Computed values

Q: What does HSE06+rVV10 on r2SCAN+rVV10 geometries give for one W adatom on freestanding monolayer h-BN with a single V_B, in-plane lattice expanded by 6% biaxially (remark: the same calculation in r2SCAN+rVV10 missed its lab check)?
A: The binding strength at the deepest site, measured from the isolated atom (positive if bound) is 11.15 eV, the penetration transition-state energy vs. free atom is -10.88 eV, the lowest-energy-site energy with respect to an adatom on the pristine monolayer is -10.70 eV and the saddle-point energy for permeation through the sheet, relative to an adatom on the pristine sheet is -10.42 eV.

Q: What does transition-state theory on rev-vdW-DF2//r2SCAN+rVV10 give for the reaction AlMe2(OiPr) → AlMe(OiPr)* + Me* (AlMe2(OiPr) = isopropoxodimethylaluminium) at a full inhibitor layer of aniline (bound by aniline → C6H6N* + ½ H2; 1.9 per nm²), less one molecule per cell, on clean (0001) surface of ruthenium (1.57 nm² periodic slab, gas held at 10 Pa) (remark: not checked against measurements; from a constrained structure, not a true saddle; the product can fall back, so it assumes a further step that takes 1 s; with estimated vibrations)?
A: The log10 of the site-normalized net reaction rate in s⁻¹ at 150 °C, with competing channels neglected is 2.2, the log10 of the site-normalized net reaction rate in s⁻¹ at 250 °C, with competing channels neglected is 1.8 and the log10 of the site-normalized net reaction rate in s⁻¹ at 350 °C, with competing channels neglected is 1.4.

Task: estimate the LAK on r2SCAN geometries result for an In atom (neighbours O at 2.15, 2.16, 2.19, 2.22, 2.27 and 2.29 Å; nearest metal Ga at 2.99 Å; 7.05 Å from the defect) at an O vacancy holding one H (charge 0; as H on metal; the missing O was bonded to 1 In and 2 Ga; nearest metals Ga at 1.9 Å, Ga at 1.9 Å, Zn at 3.0 Å, Ga at 3.1 Å and Ga at 3.2 Å) in amorphous phase of In-Ga-Zn-O with 1:2:1 cation stoichiometry (remark: a learned potential made the glass; this form is never the stable one in HSE06).
Answer: s-projected atomic spin population (PAW sphere) 0.006 electrons, p contribution to the atom's net spin in its projector augmented-wave (PAW) sphere 0.003 electrons and d-orbital spin population in the atom's PAW sphere 0.001 electrons

Task: estimate the r2SCAN+rVV10 result for trimethoxy(propyl)silane adsorbed on AlN(0001), with NH2 on three in four of the top Al atoms and NH3 on the rest (1.00 nm² cell) (remark: not checked against measurements; the polar slab has an unscreened field).
Answer: molecular adsorption energy, E(surface + molecule) − E(surface) − E(molecule) -0.82 eV

Task: estimate the DFT-PBEsol result for the Mo-terminated A15 Mo3Si(001) / 2.8 O atoms per nm² / Mo2Si-terminated A15 Mo3Si(001) junction (bottom layer named first, in-plane close-packed directions parallel) (remark: the same calculation in r2SCAN missed its lab check; an idealized interface).
Answer: lowest work of separation over all cuts 4.05 J m-2

Task: estimate the rev-vdW-DF2 result for an ordered monolayer of the silanetriol C18H40O3Si (O-H* + R-Si(OH)3 → O-Si(OH)2R* + H2O, R = octadecyl) on 4H-SiC(0001), with one OH on each top Si atom (4.88 molecules per nm², 2 per cell) (remark: this kind of calculation missed its lab check; on the hexagonally stacked one of this polytype's two terraces; such tilts were far too large; the silanes aren't cross-linked).
Answer: tail tilt ⟨θ⟩ from the surface normal 28.5 degrees

Q: What does HSE06 on r2SCAN+rVV10 geometries give for a free-standing (112) slab of tetragonal (P42/nmc) Hf$_{0.5}$Zr$_{0.5}$O$_{2}$ with 8 cation layers (indices defined for lattice constants 3.6, 3.6, 5.2 Å, hafnium and zirconium occupying alternate planes, double-sided adsorption with 1 HF per side in a 37 Å² cell) (remark: this method missed its lab check; it may have no barrier to the lower form; sensitive to the arrangement of H; only metastable; the k-mesh can miss a band edge)?
A: The ionisation energy I from bulk E$_{v}$ at the face with higher E$_{vac}$ is 9.53 eV and the bulk-referenced ionization potential on the side with the lower vacuum level is 9.42 eV.

Q: What does scalar-relativistic r2SCAN give for a pair of neutral Cu and Pd atoms in vacuum (pair potential normalized to the Coulomb repulsion of the bare nuclei, lowest electronic state obtained) (remark: not checked against measurements)?
A: The screening function χ at an internuclear separation of 0.3 Å is 0.131, the screening function χ at an internuclear separation of 0.35 Å is 0.103, the screening function χ at an internuclear separation of 0.4 Å is 0.0816, the screening function χ at an internuclear separation of 0.45 Å is 0.0660, the screening function χ at an internuclear separation of 0.5 Å is 0.0534 and the screening function χ at an internuclear separation of 0.6 Å is 0.0333.

Q: What does RPBE ΔSCF on r2SCAN+rVV10 geometries give for an O atom (bonded to C, and to Mo of the surface) of intact adsorbed tricarbonyl(2,3-dimethylbutadiene)ruthenium on pristine molybdenum (110) substrate (θ = 0.89 nm⁻²) (remark: its lab check passed, but had no case like this; at best metastable, as a reacted form is lower)?
A: The Fermi-referenced O 1s XPS binding energy calibrated to a single measured peak is 530.77 eV.

Task: estimate the a collision-limit estimate on ωB97M(2)//PBE0-D3(BJ) with Lindemann falloff result for the gas-phase reaction WOCl4 → WCl4 + O (remark: not checked against measurements).
Answer: lg(k$_{upper}$ / s⁻¹) at 300 °C, 100 Pa of N$_{2}$ -37.5

Task: estimate the DFT (r2SCAN) result for H trapped at a vacancy of Ti in TiSi in Pnma (H next to 3 Ti and 4 Si) (remark: rough, from a coarse k-mesh).
Answer: relaxation volume -1.1 Å^3

Q: What does B3LYP-D4/C-PCM give for the second transition state in the aqueous cleavage of the Si-C bond of Si(OH)3-CH2SiH3 (a cluster model of SiC or SiCO) by HF2⁻ (no further explicit waters, etchant at 1 mol/L, associative path; at this point: Si-C breaks and H transfer)?
A: The Si–C distance to the leaving group is 2.700 angstrom and the imaginary frequency magnitude is 475 cm-1.